* α-cristobalite SiO2(101) slab with 4.9 single Si–OH groups per square nanometer of surface, reaction O-In(NMe2)2* + NH3 → O-In(NH2)(NMe2)* + HNMe2 (co-reactant's ligand exchange; following O-H* + In(NMe2)3 → O-In(NMe2)2* + HNMe2; the grafted In is bonded to one O and one OH of the surface), simulation box cross-sectional area: 1.63 nm2: r²SCAN+rVV10 (remark: the starting surface has a lower form) length of the newly formed In–N bond in the product 2.06 angstrom, length of the newly formed H–O bond in the product 1.01 angstrom